Calculated properties

r²SCAN gives Pd at the Σ13 (510)[001] symmetric tilt grain boundary in fcc Cu (most stable site, one solute atom per 0.98 nm²) a shortest Pd-Cu distance from the solute of 2.63 Å, a Bader charge of the Pd solute of -0.27 e and a Voronoi volume of the Pd solute of 15.0 Å³.